Relaxed structures from a DFT study of the reaction O-H* + SiH4 → O-SiH3* + H2 (first ligand exchange) on hydroxylated monoclinic HfO2(-111), with 2.3 terminal OH and 2.3 bridging OH per nm²

They can include metastable forms, forms that only their symmetry keeps from distorting, and reference structures, such as a clean host or a free molecule. Many lattices were held, and may come from another functional. Learned potentials proposed many of the starting structures, and made any amorphous part.

A slab (16 H, 36 Hf, 78 O and 1 Si atoms), relaxed in r2SCAN+rVV10 with the first 45 atoms held:
131
Lattice="11.8704 0 0 -4.9449 11.0328 0 0 0 27.5" pbc="T T F"
H 5.751 0.775 6.004
H 0.148 4.439 6
H 6.411 8.122 6.001
O 6.536 0.742 6.556
O 0.933 4.409 6.553
O 7.196 8.091 6.554
H 7.313 2.317 6.789
H 1.708 5.995 6.787
H -3.897 9.674 6.787
O 7.827 3.063 7.194
O 2.221 6.74 7.193
O -3.384 10.418 7.194
O 10.59 0.437 7.717
O 4.985 4.115 7.717
O -0.62 7.793 7.717
O 4.18 0.523 7.891
O -1.425 4.201 7.891
O 4.84 7.878 7.891
O 1.743 1.992 8.309
Hf 9.5 2.307 8.263
O 8.008 5.67 8.308
Hf 3.895 5.984 8.263
O 2.403 9.348 8.307
Hf -1.71 9.662 8.263
Hf 6.26 0.164 8.485
O 8.253 0.694 8.528
Hf 3.756 2.563 8.468
Hf 0.655 3.841 8.484
O 2.648 4.372 8.528
Hf -1.849 6.241 8.467
Hf 6.92 7.519 8.484
O -2.957 8.05 8.527
Hf 4.416 9.918 8.467
Hf 0.508 0.409 8.787
Hf 6.774 4.087 8.787
Hf 1.168 7.764 8.787
O 5.817 2.115 9.188
O 0.213 5.793 9.187
O 6.478 9.47 9.187
O -0.555 2.245 9.378
O 5.71 5.923 9.378
O 0.105 9.6 9.378
O 8.502 3.201 9.728
O 2.897 6.879 9.728
O -2.708 10.556 9.728
O 3.7 2.772 10.43
O -1.905 6.456 10.44
O 4.367 10.124 10.434
O 6.609 0.145 10.785
O 1.005 3.834 10.78
O 7.285 7.513 10.798
O 0.211 0.293 10.943
O 6.472 3.981 10.935
O 0.86 7.658 10.947
Hf 5.493 1.981 11.288
Hf -0.12 5.662 11.307
Hf 6.152 9.331 11.284
Hf -0.265 2.281 11.535
Hf 5.998 5.965 11.538
O 4.222 0.416 11.601
O -1.384 4.084 11.595
O 4.882 7.771 11.588
Hf 0.387 9.639 11.583
O 9.632 1.669 11.68
Hf 8.513 3.483 11.747
O 4.025 5.371 11.683
O -1.595 9.037 11.705
Hf -2.685 10.863 11.746
Hf 2.9 7.18 11.752
Hf 8.356 0.113 11.979
Hf 2.755 3.809 11.97
Hf -2.829 7.45 12.012
O 1.777 1.806 12.337
O 2.426 9.16 12.349
O 8.033 5.466 12.353
O 7.23 1.943 12.486
O 1.628 5.636 12.501
O -3.975 9.31 12.534
O 4.548 3.015 12.827
O -1.084 6.636 12.88
O 5.206 10.31 12.854
O -0.265 2.557 13.558
O 6.01 6.287 13.569
O 0.366 9.909 13.607
O 8.803 3.482 13.887
O 3.21 7.206 13.907
O -2.377 10.918 13.932
O 8.047 0.003 14.069
O 2.433 3.69 14.058
O -3.18 7.333 14.138
Hf 1.481 1.717 14.49
Hf 7.743 5.341 14.48
Hf 2.094 9.05 14.497
Hf -3.618 9.343 14.687
O 5.597 1.448 14.755
Hf 7.593 1.935 14.791
Hf 4.494 3.257 14.788
O -0.001 5.049 14.779
Hf 1.988 5.619 14.802
Hf 5.14 10.579 14.808
O 0.236 0.123 14.923
Hf -1.118 6.804 14.904
O 6.306 8.781 14.933
Hf -1.262 3.433 15.04
O 6.507 3.795 14.952
Hf 4.996 7.162 15.036
O 0.901 7.436 14.985
Hf -0.593 10.933 15.15
O -1.522 8.913 15.332
O 9.674 1.556 15.412
O 4.073 5.284 15.404
O 3.264 1.748 15.546
O 9.503 5.216 15.538
O 3.926 9.017 15.541
O 1.193 10.151 16.03
O 0.429 2.699 16.089
O 6.681 6.333 16.106
H 0.946 3.456 16.49
H 1.684 10.864 16.511
H 7.246 6.939 16.605
O 7.328 1.438 16.74
O 1.728 4.97 16.711
O -3.409 9.153 16.763
H -1.85 7.237 16.926
H -1.281 10.48 17.018
Si -1.565 8.798 17.171
H 8.111 1.427 17.297
H 2.504 4.94 17.279
H -0.103 8.555 17.343
H -3.937 9.437 17.514
H -1.973 8.883 18.617

A slab (16 H, 36 Hf, 78 O and 1 Si atoms), relaxed in r2SCAN+rVV10 with the first 45 atoms held:
131
Lattice="11.8704 0 0 -4.9449 11.0328 0 0 0 27.5" pbc="T T F"
H 5.751 0.775 6.004
H 0.148 4.439 6
H 6.411 8.122 6.001
O 6.536 0.742 6.556
O 0.933 4.409 6.553
O 7.196 8.091 6.554
H 7.313 2.317 6.789
H 1.708 5.995 6.787
H -3.897 9.674 6.787
O 7.827 3.063 7.194
O 2.221 6.74 7.193
O -3.384 10.418 7.194
O 10.59 0.437 7.717
O 4.985 4.115 7.717
O -0.62 7.793 7.717
O 4.18 0.523 7.891
O -1.425 4.201 7.891
O 4.84 7.878 7.891
O 1.743 1.992 8.309
Hf 9.5 2.307 8.263
O 8.008 5.67 8.308
Hf 3.895 5.984 8.263
O 2.403 9.348 8.307
Hf -1.71 9.662 8.263
Hf 6.26 0.164 8.485
O 8.253 0.694 8.528
Hf 3.756 2.563 8.468
Hf 0.655 3.841 8.484
O 2.648 4.372 8.528
Hf -1.849 6.241 8.467
Hf 6.92 7.519 8.484
O -2.957 8.05 8.527
Hf 4.416 9.918 8.467
Hf 0.508 0.409 8.787
Hf 6.774 4.087 8.787
Hf 1.168 7.764 8.787
O 5.817 2.115 9.188
O 0.213 5.793 9.187
O 6.478 9.47 9.187
O -0.555 2.245 9.378
O 5.71 5.923 9.378
O 0.105 9.6 9.378
O 8.502 3.201 9.728
O 2.897 6.879 9.728
O -2.708 10.556 9.728
O 3.698 2.757 10.429
O -1.908 6.451 10.437
O 4.368 10.132 10.433
O 6.602 0.142 10.794
O 1.008 3.828 10.775
O 7.285 7.518 10.798
O 0.209 0.291 10.944
O 6.473 3.983 10.935
O 0.861 7.66 10.944
Hf 5.495 1.978 11.289
Hf -0.116 5.659 11.294
Hf 6.149 9.334 11.284
Hf -0.266 2.28 11.534
Hf 5.998 5.967 11.537
O 4.226 0.411 11.638
O -1.385 4.083 11.585
O 4.881 7.77 11.574
Hf 0.379 9.632 11.606
O 9.634 1.667 11.69
Hf 8.514 3.483 11.748
O 4.029 5.372 11.682
Hf 2.9 7.185 11.748
O -1.607 9.034 11.687
Hf -2.685 10.856 11.752
Hf 8.35 0.113 11.981
Hf 2.758 3.811 11.96
Hf -2.833 7.453 12.008
O 1.779 1.797 12.341
O 2.426 9.166 12.347
O 8.033 5.467 12.353
O 7.232 1.947 12.487
O 1.631 5.641 12.487
O -3.987 9.316 12.547
O 4.554 3.018 12.818
O -1.069 6.642 12.855
O 5.187 10.286 12.859
O -0.264 2.579 13.551
O 6.024 6.319 13.571
O 0.316 9.795 13.642
O 8.813 3.497 13.897
O 3.22 7.202 13.9
O 2.435 3.703 14.033
O -2.374 10.884 13.963
O 8.031 0.004 14.075
O -3.166 7.353 14.124
Hf 1.478 1.721 14.48
Hf 7.754 5.354 14.477
Hf 2.09 9.038 14.49
Hf -3.65 9.367 14.701
O 5.604 1.455 14.783
Hf 7.596 1.941 14.809
Hf 4.5 3.271 14.775
O 0.013 5.032 14.758
Hf 2.006 5.61 14.793
Hf 5.119 10.583 14.808
O 0.202 0.143 14.852
O 6.515 3.803 14.924
Hf -1.07 6.78 14.868
Hf -1.259 3.434 15.039
Hf 4.997 7.164 15.044
O 0.917 7.412 14.985
O 6.307 8.794 14.994
Hf -0.596 10.979 15.197
O 9.679 1.556 15.407
O 4.077 5.288 15.402
O 3.253 1.794 15.5
O -2.35 5.254 15.548
O -1.66 8.821 15.545
O 3.922 9.006 15.543
O 1.194 10.08 16.036
O 0.427 2.691 16.085
O 6.669 6.306 16.101
H 0.952 3.444 16.483
H 1.645 10.74 16.601
O 1.74 4.945 16.699
H 7.243 6.787 16.716
O 7.356 1.488 16.76
O -3.431 9.563 16.834
H -0.933 7.228 16.991
H -0.995 10.85 16.998
Si -2.025 8.397 17.171
H 8.149 1.487 17.303
H 2.52 4.898 17.259
H -3.052 7.326 17.447
H -4.101 9.728 17.503
H -1.475 8.98 18.399

A slab (16 H, 36 Hf, 78 O and 1 Si atoms), relaxed in r2SCAN+rVV10 with the first 45 atoms held:
131
Lattice="11.8704 0 0 -4.9449 11.0328 0 0 0 27.5" pbc="T T F"
H 5.751 0.775 6.004
H 0.148 4.439 6
H 6.411 8.122 6.001
O 6.536 0.742 6.556
O 0.933 4.409 6.553
O 7.196 8.091 6.554
H 7.313 2.317 6.789
H 1.708 5.995 6.787
H -3.897 9.674 6.787
O 7.827 3.063 7.194
O 2.221 6.74 7.193
O -3.384 10.418 7.194
O 10.59 0.437 7.717
O 4.985 4.115 7.717
O -0.62 7.793 7.717
O 4.18 0.523 7.891
O -1.425 4.201 7.891
O 4.84 7.878 7.891
O 1.743 1.992 8.309
Hf 9.5 2.307 8.263
O 8.008 5.67 8.308
Hf 3.895 5.984 8.263
O 2.403 9.348 8.307
Hf -1.71 9.662 8.263
Hf 6.26 0.164 8.485
O 8.253 0.694 8.528
Hf 3.756 2.563 8.468
Hf 0.655 3.841 8.484
O 2.648 4.372 8.528
Hf -1.849 6.241 8.467
Hf 6.92 7.519 8.484
O -2.957 8.05 8.527
Hf 4.416 9.918 8.467
Hf 0.508 0.409 8.787
Hf 6.774 4.087 8.787
Hf 1.168 7.764 8.787
O 5.817 2.115 9.188
O 0.213 5.793 9.187
O 6.478 9.47 9.187
O -0.555 2.245 9.378
O 5.71 5.923 9.378
O 0.105 9.6 9.378
O 8.502 3.201 9.728
O 2.897 6.879 9.728
O -2.708 10.556 9.728
O 3.7 2.759 10.428
O -1.909 6.453 10.437
O 4.369 10.131 10.435
O 6.605 0.141 10.793
O 1.006 3.829 10.774
O 7.286 7.52 10.801
O 0.208 0.29 10.944
O 6.474 3.982 10.935
O 0.861 7.661 10.943
Hf 5.496 1.977 11.288
Hf -0.119 5.66 11.295
Hf 6.149 9.335 11.287
Hf -0.268 2.28 11.53
Hf 5.999 5.968 11.537
O 4.225 0.412 11.632
O -1.386 4.083 11.583
O 4.882 7.77 11.576
Hf 0.381 9.632 11.602
O 9.633 1.665 11.688
Hf 8.513 3.482 11.749
O 4.029 5.373 11.68
Hf 2.9 7.185 11.748
O -1.606 9.035 11.689
Hf -2.685 10.855 11.75
Hf 8.352 0.111 11.986
Hf 2.758 3.814 11.955
Hf -2.832 7.452 12.013
O 1.779 1.798 12.333
O 8.033 5.467 12.354
O 2.424 9.165 12.35
O 7.232 1.943 12.49
O 1.631 5.642 12.485
O -3.983 9.318 12.553
O 4.554 3.019 12.816
O -1.072 6.641 12.855
O 5.19 10.288 12.868
O -0.267 2.577 13.547
O 6.019 6.313 13.57
O 0.322 9.813 13.636
O 8.812 3.493 13.895
O 3.217 7.203 13.901
O 2.433 3.703 14.028
O -2.372 10.89 13.959
O 8.032 0 14.081
O -3.17 7.348 14.13
Hf 1.479 1.728 14.466
Hf 7.75 5.352 14.48
Hf 2.089 9.039 14.495
Hf -3.65 9.366 14.708
O 5.602 1.453 14.78
Hf 7.596 1.938 14.807
Hf 4.499 3.273 14.772
O 0.012 5.028 14.754
Hf 2.003 5.61 14.79
Hf 5.126 10.579 14.821
O 0.213 0.142 14.853
O 6.515 3.797 14.927
Hf -1.075 6.774 14.874
Hf -1.261 3.43 15.039
Hf 4.997 7.162 15.045
O 0.915 7.414 14.984
O 6.315 8.785 14.988
Hf -0.596 10.974 15.181
O 9.679 1.554 15.408
O 4.073 5.285 15.396
O 3.251 1.795 15.497
O 9.517 5.242 15.547
O -1.628 8.83 15.501
O 3.922 9.005 15.542
O 1.171 10.081 16.05
O 0.433 2.688 16.08
O 6.653 6.294 16.1
H 0.955 3.445 16.477
H 1.643 10.757 16.583
O 1.738 4.943 16.695
H 7.215 6.808 16.701
O 7.347 1.457 16.753
O -3.429 9.639 16.892
H -0.982 7.216 16.966
H -1.128 10.845 16.979
Si -2.054 8.427 17.123
H -3.1 10.518 17.146
H -3.129 7.383 17.23
H 8.134 1.452 17.306
H 2.514 4.903 17.261
H -1.512 8.914 18.398

A slab (16 H, 36 Hf, 78 O and 1 Si atoms), relaxed in r2SCAN+rVV10 with the first 45 atoms held:
131
Lattice="11.8704 0 0 -4.9449 11.0328 0 0 0 27.5" pbc="T T F"
H 5.751 0.775 6.004
H 0.148 4.439 6
H 6.411 8.122 6.001
O 6.536 0.742 6.556
O 0.933 4.409 6.553
O 7.196 8.091 6.554
H 7.313 2.317 6.789
H 1.708 5.995 6.787
H -3.897 9.674 6.787
O 7.827 3.063 7.194
O 2.221 6.74 7.193
O -3.384 10.418 7.194
O 10.59 0.437 7.717
O 4.985 4.115 7.717
O -0.62 7.793 7.717
O 4.18 0.523 7.891
O -1.425 4.201 7.891
O 4.84 7.878 7.891
O 1.743 1.992 8.309
Hf 9.5 2.307 8.263
O 8.008 5.67 8.308
Hf 3.895 5.984 8.263
O 2.403 9.348 8.307
Hf -1.71 9.662 8.263
Hf 6.26 0.164 8.485
O 8.253 0.694 8.528
Hf 3.756 2.563 8.468
Hf 0.655 3.841 8.484
O 2.648 4.372 8.528
Hf -1.849 6.241 8.467
Hf 6.92 7.519 8.484
O -2.957 8.05 8.527
Hf 4.416 9.918 8.467
Hf 0.508 0.409 8.787
Hf 6.774 4.087 8.787
Hf 1.168 7.764 8.787
O 5.817 2.115 9.188
O 0.213 5.793 9.187
O 6.478 9.47 9.187
O -0.555 2.245 9.378
O 5.71 5.923 9.378
O 0.105 9.6 9.378
O 8.502 3.201 9.728
O 2.897 6.879 9.728
O -2.708 10.556 9.728
O 3.699 2.77 10.432
O -1.906 6.45 10.439
O 4.366 10.121 10.437
O 6.612 0.149 10.78
O 1.001 3.833 10.781
O 7.278 7.512 10.791
O 0.208 0.293 10.941
O 6.471 3.976 10.937
O 0.864 7.655 10.939
Hf 5.49 1.979 11.29
Hf -0.121 5.661 11.301
Hf 6.156 9.334 11.296
Hf -0.27 2.279 11.539
Hf 5.998 5.959 11.538
Hf 0.391 9.637 11.547
O 4.22 0.416 11.605
O -1.383 4.089 11.62
O 4.885 7.771 11.613
O 9.624 1.678 11.673
O 4.019 5.366 11.675
Hf 2.904 7.175 11.749
O -1.588 9.04 11.689
Hf 8.509 3.488 11.751
Hf -2.697 10.854 11.754
Hf 8.359 0.114 11.984
Hf 2.75 3.801 11.976
Hf -2.842 7.467 12.003
O 1.764 1.804 12.342
O 2.431 9.154 12.344
O 8.032 5.47 12.351
O 7.231 1.942 12.499
O 1.628 5.632 12.501
O -3.97 9.303 12.534
O 4.545 3.013 12.833
O -1.064 6.674 12.863
O 5.217 10.356 12.852
O -0.286 2.524 13.572
O 5.987 6.227 13.566
O 0.397 9.926 13.571
O 8.791 3.503 13.905
O 3.19 7.206 13.913
O -2.414 10.912 13.919
O 2.415 3.67 14.067
O -3.184 7.325 14.104
O 3.092 11.015 14.08
Hf 1.461 1.696 14.501
Hf 7.726 5.347 14.494
Hf 2.123 9.042 14.497
O 5.589 1.411 14.744
Hf 7.586 1.925 14.794
Hf 4.486 3.231 14.794
O -0.02 5.07 14.753
Hf 1.973 5.611 14.793
O 6.268 8.752 14.792
Hf -3.607 9.29 14.787
Hf 5.156 10.567 14.815
Hf -1.122 6.88 14.851
O 0.255 0.085 15.038
Hf -1.272 3.461 15.034
O 6.501 3.773 14.992
Hf 4.995 7.148 15.025
O 0.895 7.451 14.996
Hf -0.598 10.849 15.049
O -1.529 8.96 15.32
O 9.661 1.565 15.409
O 4.051 5.256 15.392
O 3.251 1.708 15.549
O -2.365 5.289 15.546
O 3.923 9.018 15.558
O 0.412 2.719 16.09
O 6.658 6.367 16.09
O 1.108 10.065 16.073
H 0.929 3.475 16.487
H 7.175 7.122 16.464
H 1.618 10.815 16.484
O 7.3 1.335 16.725
O 1.704 5.002 16.718
O -3.725 8.574 16.731
H -1.565 7.153 17.196
H 8.092 1.301 17.27
H 2.497 4.961 17.26
H 3.892 0.516 17.356
H -0.678 10.922 17.548
Si -2.589 8.096 17.788
H -1.816 9.204 18.392
H -3.237 7.308 18.866

A slab (16 H, 36 Hf, 78 O and 1 Si atoms), relaxed in r2SCAN+rVV10 with the first 45 atoms held:
131
Lattice="11.8704 0 0 -4.9449 11.0328 0 0 0 27.5" pbc="T T F"
H 5.751 0.775 6.004
H 0.148 4.439 6
H 6.411 8.122 6.001
O 6.536 0.742 6.556
O 0.933 4.409 6.553
O 7.196 8.091 6.554
H 7.313 2.317 6.789
H 1.708 5.995 6.787
H -3.897 9.674 6.787
O 7.827 3.063 7.194
O 2.221 6.74 7.193
O -3.384 10.418 7.194
O 10.59 0.437 7.717
O 4.985 4.115 7.717
O -0.62 7.793 7.717
O 4.18 0.523 7.891
O -1.425 4.201 7.891
O 4.84 7.878 7.891
O 1.743 1.992 8.309
Hf 9.5 2.307 8.263
O 8.008 5.67 8.308
Hf 3.895 5.984 8.263
O 2.403 9.348 8.307
Hf -1.71 9.662 8.263
Hf 6.26 0.164 8.485
O 8.253 0.694 8.528
Hf 3.756 2.563 8.468
Hf 0.655 3.841 8.484
O 2.648 4.372 8.528
Hf -1.849 6.241 8.467
Hf 6.92 7.519 8.484
O -2.957 8.05 8.527
Hf 4.416 9.918 8.467
Hf 0.508 0.409 8.787
Hf 6.774 4.087 8.787
Hf 1.168 7.764 8.787
O 5.817 2.115 9.188
O 0.213 5.793 9.187
O 6.478 9.47 9.187
O -0.555 2.245 9.378
O 5.71 5.923 9.378
O 0.105 9.6 9.378
O 8.502 3.201 9.728
O 2.897 6.879 9.728
O -2.708 10.556 9.728
O 3.699 2.768 10.435
O -1.906 6.445 10.436
O 4.361 10.123 10.435
O 6.611 0.151 10.781
O 1.005 3.83 10.785
O 7.273 7.506 10.785
O 0.206 0.298 10.938
O 6.471 3.976 10.938
O 0.867 7.654 10.939
Hf 5.491 1.979 11.293
Hf -0.118 5.659 11.299
Hf 6.153 9.334 11.294
Hf -0.269 2.28 11.545
Hf 5.997 5.957 11.541
Hf 0.392 9.634 11.542
O 4.224 0.414 11.613
O -1.382 4.09 11.616
O 4.884 7.769 11.612
O 9.624 1.683 11.676
O 4.017 5.362 11.674
O -1.585 9.039 11.679
Hf 8.511 3.494 11.753
Hf 2.906 7.173 11.751
Hf -2.699 10.85 11.751
Hf 8.36 0.118 11.983
Hf 2.753 3.796 11.984
Hf -2.846 7.471 11.991
O 1.766 1.799 12.349
O 2.429 9.154 12.35
O 8.03 5.473 12.352
O 7.235 1.949 12.502
O 1.631 5.627 12.508
O -3.973 9.305 12.505
O 4.546 3.009 12.841
O 5.209 10.365 12.842
O -1.06 6.678 12.851
O -0.282 2.537 13.579
O 5.979 6.214 13.572
O 0.386 9.901 13.57
O 8.799 3.52 13.919
O 3.198 7.207 13.916
O -2.412 10.886 13.915
O 2.422 3.659 14.083
O -3.184 7.336 14.086
O 3.088 11.016 14.081
Hf 1.469 1.683 14.501
Hf 7.722 5.36 14.501
Hf 2.128 9.043 14.502
O 5.592 1.398 14.735
O 6.25 8.751 14.737
Hf 7.587 1.93 14.797
Hf 4.488 3.213 14.806
O -0.017 5.072 14.758
Hf 1.979 5.612 14.789
Hf -1.122 6.895 14.832
Hf -3.624 9.286 14.794
Hf 5.151 10.569 14.807
O 0.239 0.094 14.998
Hf -1.265 3.468 15.046
O 6.501 3.772 15
Hf 5.001 7.15 15.034
O 0.902 7.455 14.967
Hf -0.602 10.829 15.029
O 9.66 1.57 15.409
O 4.045 5.249 15.4
O -1.553 8.936 15.392
O 3.263 1.664 15.567
O -2.368 5.333 15.555
O 3.921 9.019 15.57
O 0.434 2.702 16.087
O 6.676 6.394 16.09
O 1.074 10.07 16.091
H 0.946 3.447 16.493
H 7.197 7.147 16.487
H 1.591 10.823 16.491
O 7.3 1.334 16.724
O 1.694 5.055 16.743
O 7.966 8.676 16.72
H -0.524 6.764 17.07
H 8.094 1.291 17.265
H 2.502 5.015 17.265
H -3.111 8.626 17.261
H -0.909 4.391 17.666
Si -0.893 5.793 18.14
H -2.249 6.162 18.611
H 0.089 5.96 19.231

A slab (16 H, 36 Hf, 78 O and 1 Si atoms), relaxed in r2SCAN+rVV10 with the first 45 atoms held:
131
Lattice="11.8704 0 0 -4.9449 11.0328 0 0 0 27.5" pbc="T T F"
H 5.751 0.775 6.004
H 0.148 4.439 6
H 6.411 8.122 6.001
O 6.536 0.742 6.556
O 0.933 4.409 6.553
O 7.196 8.091 6.554
H 7.313 2.317 6.789
H 1.708 5.995 6.787
H -3.897 9.674 6.787
O 7.827 3.063 7.194
O 2.221 6.74 7.193
O -3.384 10.418 7.194
O 10.59 0.437 7.717
O 4.985 4.115 7.717
O -0.62 7.793 7.717
O 4.18 0.523 7.891
O -1.425 4.201 7.891
O 4.84 7.878 7.891
O 1.743 1.992 8.309
Hf 9.5 2.307 8.263
O 8.008 5.67 8.308
Hf 3.895 5.984 8.263
O 2.403 9.348 8.307
Hf -1.71 9.662 8.263
Hf 6.26 0.164 8.485
O 8.253 0.694 8.528
Hf 3.756 2.563 8.468
Hf 0.655 3.841 8.484
O 2.648 4.372 8.528
Hf -1.849 6.241 8.467
Hf 6.92 7.519 8.484
O -2.957 8.05 8.527
Hf 4.416 9.918 8.467
Hf 0.508 0.409 8.787
Hf 6.774 4.087 8.787
Hf 1.168 7.764 8.787
O 5.817 2.115 9.188
O 0.213 5.793 9.187
O 6.478 9.47 9.187
O -0.555 2.245 9.378
O 5.71 5.923 9.378
O 0.105 9.6 9.378
O 8.502 3.201 9.728
O 2.897 6.879 9.728
O -2.708 10.556 9.728
O 3.702 2.768 10.435
O -1.906 6.446 10.434
O 4.359 10.124 10.437
O 6.614 0.151 10.786
O 1.006 3.828 10.781
O 7.27 7.507 10.785
O 0.206 0.299 10.939
O 6.473 3.976 10.939
O 0.866 7.654 10.937
Hf 5.494 1.978 11.295
Hf -0.115 5.656 11.292
Hf 6.146 9.338 11.3
Hf -0.269 2.279 11.541
Hf 5.997 5.957 11.542
Hf 0.393 9.635 11.542
O 4.225 0.414 11.612
O -1.382 4.092 11.612
O 4.883 7.767 11.617
O 9.625 1.684 11.681
O 4.019 5.361 11.675
O -1.587 9.039 11.676
Hf 8.51 3.495 11.752
Hf 2.904 7.172 11.752
Hf -2.699 10.851 11.75
Hf 8.365 0.115 11.996
Hf 2.755 3.796 11.982
Hf -2.852 7.473 11.983
O 1.769 1.799 12.347
O 8.033 5.476 12.352
O 2.426 9.152 12.354
O 7.238 1.948 12.509
O 1.629 5.625 12.501
O -3.973 9.305 12.505
O 4.549 3.009 12.843
O -1.059 6.687 12.841
O 5.203 10.354 12.854
O -0.273 2.552 13.569
O 5.987 6.214 13.574
O 0.378 9.894 13.573
O 8.795 3.534 13.919
O 3.187 7.196 13.912
O -2.404 10.887 13.913
O 2.427 3.66 14.079
O -3.184 7.337 14.083
O 3.085 11.012 14.095
Hf 1.469 1.691 14.497
Hf 7.731 5.365 14.506
Hf 2.121 9.036 14.505
O 5.592 1.398 14.742
O -0.015 5.077 14.735
Hf 7.588 1.932 14.801
Hf 4.49 3.215 14.808
Hf 1.98 5.606 14.796
Hf -1.117 6.892 14.806
O 6.251 8.752 14.751
Hf -3.625 9.293 14.783
Hf 5.144 10.567 14.84
O 0.243 0.103 14.955
Hf -1.264 3.476 15.027
O 6.504 3.776 15.004
Hf 4.997 7.149 15.03
O 0.896 7.45 15.003
Hf -0.602 10.829 15.035
O 9.662 1.583 15.394
O 4.053 5.25 15.401
O -1.558 8.928 15.398
O 3.259 1.665 15.57
O -2.345 5.345 15.569
O 3.906 8.993 15.559
O 0.411 2.715 16.089
O 6.679 6.4 16.096
O 1.073 10.072 16.093
H 0.929 3.467 16.491
H 7.19 7.149 16.497
H 1.593 10.823 16.492
O 7.312 1.327 16.726
O 1.695 5.003 16.721
O -3.911 8.755 16.739
H 5.562 10.332 17.085
H 8.104 1.285 17.271
H 2.487 4.96 17.266
H -3.099 8.696 17.253
H 0.703 0.397 17.836
Si 6.318 10.898 18.239
H 10.41 0.952 18.783
H 6.428 9.812 19.235

A slab (16 H, 36 Hf, 78 O and 1 Si atoms), relaxed in r2SCAN+rVV10 with the first 45 atoms held:
131
Lattice="11.8704 0 0 -4.9449 11.0328 0 0 0 27.5" pbc="T T F"
H 5.751 0.775 6.004
H 0.148 4.439 6
H 6.411 8.122 6.001
O 6.536 0.742 6.556
O 0.933 4.409 6.553
O 7.196 8.091 6.554
H 7.313 2.317 6.789
H 1.708 5.995 6.787
H -3.897 9.674 6.787
O 7.827 3.063 7.194
O 2.221 6.74 7.193
O -3.384 10.418 7.194
O 10.59 0.437 7.717
O 4.985 4.115 7.717
O -0.62 7.793 7.717
O 4.18 0.523 7.891
O -1.425 4.201 7.891
O 4.84 7.878 7.891
O 1.743 1.992 8.309
Hf 9.5 2.307 8.263
O 8.008 5.67 8.308
Hf 3.895 5.984 8.263
O 2.403 9.348 8.307
Hf -1.71 9.662 8.263
Hf 6.26 0.164 8.485
O 8.253 0.694 8.528
Hf 3.756 2.563 8.468
Hf 0.655 3.841 8.484
O 2.648 4.372 8.528
Hf -1.849 6.241 8.467
Hf 6.92 7.519 8.484
O -2.957 8.05 8.527
Hf 4.416 9.918 8.467
Hf 0.508 0.409 8.787
Hf 6.774 4.087 8.787
Hf 1.168 7.764 8.787
O 5.817 2.115 9.188
O 0.213 5.793 9.187
O 6.478 9.47 9.187
O -0.555 2.245 9.378
O 5.71 5.923 9.378
O 0.105 9.6 9.378
O 8.502 3.201 9.728
O 2.897 6.879 9.728
O -2.708 10.556 9.728
O 3.7 2.766 10.436
O -1.906 6.442 10.434
O 4.359 10.122 10.434
O 6.611 0.151 10.784
O 1.006 3.828 10.785
O 7.271 7.505 10.782
O 0.206 0.301 10.938
O 6.472 3.975 10.937
O 0.867 7.652 10.937
Hf 5.492 1.98 11.294
Hf -0.113 5.655 11.292
Hf 6.151 9.334 11.292
Hf 5.995 5.955 11.54
Hf 0.392 9.633 11.542
O 4.226 0.413 11.618
Hf -0.27 2.28 11.554
O -1.38 4.091 11.617
O 4.884 7.768 11.616
O 9.624 1.684 11.68
O 4.017 5.361 11.674
O -1.586 9.04 11.674
Hf 8.514 3.495 11.754
Hf 2.905 7.171 11.752
Hf -2.7 10.852 11.751
Hf 8.359 0.117 11.984
Hf 2.753 3.795 11.985
Hf -2.851 7.475 11.98
O 8.032 5.473 12.35
O 1.767 1.799 12.351
O 2.427 9.15 12.35
O 7.239 1.952 12.504
O 1.628 5.626 12.508
O -3.974 9.308 12.498
O 4.549 3.01 12.841
O -1.054 6.688 12.839
O 5.206 10.363 12.837
O -0.281 2.539 13.588
O 5.981 6.21 13.571
O 0.38 9.883 13.575
O 8.805 3.532 13.932
O 3.19 7.204 13.919
O -2.41 10.88 13.916
O 2.426 3.658 14.081
O -3.182 7.343 14.069
O 3.078 11.005 14.078
Hf 1.466 1.683 14.505
Hf 7.725 5.365 14.499
Hf 2.127 9.038 14.507
O 5.596 1.394 14.735
O 6.253 8.744 14.729
Hf 7.591 1.928 14.792
Hf 4.492 3.212 14.806
O -0.02 5.073 14.764
Hf 1.979 5.604 14.801
Hf -1.115 6.901 14.8
Hf -3.624 9.284 14.791
Hf 5.151 10.563 14.801
O 0.24 0.089 14.997
O 6.506 3.772 15
Hf 5.001 7.147 15.032
O 0.901 7.449 15.004
Hf -0.601 10.827 15.03
Hf -1.266 3.469 15.071
O 9.662 1.546 15.375
O 4.054 5.248 15.398
O -1.553 8.928 15.4
O 3.267 1.661 15.565
O -2.357 5.374 15.555
O 3.923 9.014 15.569
O 0.449 2.704 16.087
O 6.678 6.394 16.09
O 1.076 10.073 16.093
H 0.96 3.457 16.493
H 7.198 7.151 16.484
H 1.593 10.825 16.492
O 7.316 1.348 16.726
O 1.711 5.003 16.732
O 7.962 8.675 16.718
H 8.119 1.286 17.251
H 9.962 3.371 17.307
H 2.515 4.961 17.259
H -3.111 8.637 17.256
H -0.975 5.49 18.04
H 8.474 5.056 18.206
Si 9.835 4.495 18.295
H 10.055 3.849 19.611
